compound, theory, distance to the nearest Ta atom (at the easiest hop's saddle) [Å], height above the clean surface's outermost atom (at the easiest hop's saddle) [Å], Bader charge (at the easiest hop's saddle) [e], magnitude of its Hirshfeld spin moment (at the easiest hop's saddle) [μB]
a single W adatom on Ta(110), r2SCAN+rVV10, 2.43, 1.81, -0.57, 0.43